Simulation summary

Task: estimate the DD-PBE0 on HSE06 geometries result for Ti on Mg's site next to a vacancy of O in MgO in Fm-3m (charge +1, spin 1/2, about C2v symmetry, nucleus: Mg with 5 O at 2.06 to 2.14 Å, 3.0 Å from the atom with the most spin, mean of 2 alike) (remark: the isotropic part lacks core polarization).
Answer: isotropic ²⁵Mg hyperfine coupling a 1.55 MHz and axial ²⁵Mg hyperfine coupling b (A∥ = a + 2b) -0.21 MHz